Computed values

MS-PBEl run on (110)-oriented Li2CdSb surface (Fm-3m, cubic), film thickness 7.1 Å finished: DOS within ~0.2 eV of E_F = 0.312 states/eV per atom
r2SCAN meta-GGA run on TiPSe (Immm, orthorhombic) finished: DOS within ~0.2 eV of E_F = 0.172 states/eV per atom
TM run on PdNiIn2 (Fm-3m) finished: DOS within ~0.2 eV of E_F = 0.399 states/eV per atom, average v_F = 8.753 10⁵ m/s
r2SCAN+rVV10 run on Ge2C (I41/amd, tetragonal) finished: DOS within ~0.2 eV of E_F = 0.099 states/eV per atom
optPBE-vdW run on (10-10)-oriented ScZn2 surface (P63/mmc, hexagonal), film thickness 9.0 Å finished: DOS within ~0.2 eV of E_F = 0.944 states/eV per atom
r2SCAN+D3(BJ) run on (001)-oriented IrIn2O6 surface (P42/mnm, tetragonal), film thickness 14.7 Å finished: DOS within ~0.2 eV of E_F = 0.200 states/eV per atom, DOS spin polarization near E_F = 79.45 %, largest single-site spin moment (m_max) = 1.221 Bohr magnetons
PBEsol+D3 run on magnesium metagermanate, slab cut parallel to the (110) plane, about 8 Å thick, with selenium in place of the outermost oxygen finished: DOS within ~0.2 eV of E_F = 0.099 states/eV per atom
DFT (PBEsol) run on NbAu4, slab cut parallel to the (0001) plane, ~12 Å slab cut parallel to {111} of the cubic parent structure, with Ag occupying the outermost Au sites finished: DOS within ~0.2 eV of E_F = 0.498 states/eV per atom
r2SCAN meta-GGA run on CaCoNiGe2 (I-4m2, tetragonal) finished: DOS within ~0.2 eV of E_F = 0.439 states/eV per atom, DOS spin polarization near E_F = 16.26 %, largest single-site spin moment (m_max) = 1.071 Bohr magnetons
optB88-vdW run on (100)-oriented SrMgPd surface (Pnma, orthorhombic), film thickness 15.0 Å (remark: doubtful) finished: DOS within ~0.2 eV of E_F = 0.483 states/eV per atom
DFT (PBEsol) run on Ta4NbW (P4/mmm) finished: DOS within ~0.2 eV of E_F = 1.109 states/eV per atom
HISS run on CdSn3Te4 (P4/mmm, tetragonal) finished: DOS within ~0.2 eV of E_F = 0.081 states/eV per atom
optB88-vdW run on (10-10)-oriented CoAl5 surface (P-3m1, trigonal), film thickness 12.1 Å finished: DOS within ~0.2 eV of E_F = 0.584 states/eV per atom, DOS spin polarization near E_F = -6.36 %, largest single-site spin moment (m_max) = 0.609 Bohr magnetons
r2SCAN+SOC run on (11-20)-oriented SrLaPt2As2 surface (P-3m1, trigonal), film thickness 6.4 Å finished: DOS within ~0.2 eV of E_F = 0.832 states/eV per atom
r2SCAN+rVV10 run on (001)-oriented Co2Ni surface (I41/amd, tetragonal), film thickness 10.3 Å finished: DOS within ~0.2 eV of E_F = 0.877 states/eV per atom, largest single-site spin moment (m_max) = 2.078 Bohr magnetons
r2SCAN+SOC run on (0001)-oriented VRu3 surface (P63/mmc, hexagonal), film thickness 4.2 Å finished: DOS within ~0.2 eV of E_F = 1.228 states/eV per atom
HSE06 hybrid DFT run on (11-20)-oriented CoPtNiSi3 surface (R3m, rhombohedral), film thickness 5.6 Å (remark: doubtful: the cells may differ in a second way, such as a distortion that only some of them made, so their differences needn't come from the stated change) finished: DOS within ~0.2 eV of E_F = 0.386 states/eV per atom
DFT (PBEsol) run on CrZrTaC3 (Imm2), (010) surface, 6.7 Å film finished: DOS within ~0.2 eV of E_F = 0.537 states/eV per atom, DOS spin polarization near E_F = 47.51 %, largest single-site spin moment (m_max) = 1.649 Bohr magnetons
DFT (PBEsol) run on FePtNi2 (I-4m2, tetragonal) finished: DOS within ~0.2 eV of E_F = 1.004 states/eV per atom, average v_F = 2.506 10⁵ m/s, DOS spin polarization near E_F = -53.76 %, largest single-site spin moment (m_max) = 2.911 Bohr magnetons
DFT (PBEsol) run on Ti2TaMo2 (R-3m), (0001) surface, 13.9 Å film finished: DOS within ~0.2 eV of E_F = 1.198 states/eV per atom
r2SCAN+SOC run on AuAg4In (Cmmm, orthorhombic) finished: DOS within ~0.2 eV of E_F = 0.280 states/eV per atom
DFT (PBEsol) run on Ba4TeI4 (C2/m) finished: DOS within ~0.2 eV of E_F = 0.420 states/eV per atom
r2SCAN meta-GGA run on La3PdZn, slab cut parallel to the (110) plane, thickness ≈ 10 Å, indices referred to the ordered cell, Y substituted for the outermost La finished: DOS within ~0.2 eV of E_F = 0.812 states/eV per atom
r2SCAN meta-GGA run on CdSb2 (P-3m1), (0001) surface, 16.4 Å film finished: DOS within ~0.2 eV of E_F = 0.540 states/eV per atom
BEEF-vdW run on (100)-oriented Ti2CoIn surface (C2/m, monoclinic), film thickness 12.3 Å finished: DOS within ~0.2 eV of E_F = 0.947 states/eV per atom
MS0 run on Sr4S3 (R-3m), (10-11) surface, 7.3 Å film (remark: doubtful) finished: DOS within ~0.2 eV of E_F = 0.408 states/eV per atom
r2SCAN meta-GGA run on In3Cu2Co2Sb3 (P3m1), (11-20) surface, 4.1 Å film finished: DOS within ~0.2 eV of E_F = 0.692 states/eV per atom
MS0 run on (100)-oriented CaCuAl surface (I4/mmm, tetragonal), film thickness 8.6 Å (remark: doubtful) finished: DOS within ~0.2 eV of E_F = 0.412 states/eV per atom
HSE06 hybrid DFT run on (110)-oriented NbCo4Al5 surface (P4/mmm, tetragonal), film thickness 4.0 Å (remark: doubtful) finished: DOS within ~0.2 eV of E_F = 0.405 states/eV per atom
r2SCAN meta-GGA run on MnRhCoSi (F-43m), (110) surface, 8.1 Å film finished: DOS within ~0.2 eV of E_F = 0.434 states/eV per atom, DOS spin polarization near E_F = 32.13 %, largest single-site spin moment (m_max) = 3.948 Bohr magnetons
r2SCAN meta-GGA run on HfW3C4 (C2/m, monoclinic) finished: DOS within ~0.2 eV of E_F = 0.325 states/eV per atom
HSE12 run on (001)-oriented TiCoAl surface (Cmcm, orthorhombic), film thickness 10.0 Å finished: DOS within ~0.2 eV of E_F = 0.387 states/eV per atom